Calculated properties

According to PET-OMat-S (machine-learned potential), the palladium telluride Pd8Te (space group No. 139) (remark: without LO-TO splitting) has a highest phonon wavenumber at q = 0 (without LO–TO splitting) of 178 cm-1.
At the r²SCAN level, the La-Ru-Zn compound La3RuZn2 (space group No. 123) (-2.4% equibiaxial strain in (001), other strain components zero) (remark: without LO-TO splitting) shows a highest phonon wavenumber at q = 0 (without LO–TO splitting) of 139 cm-1.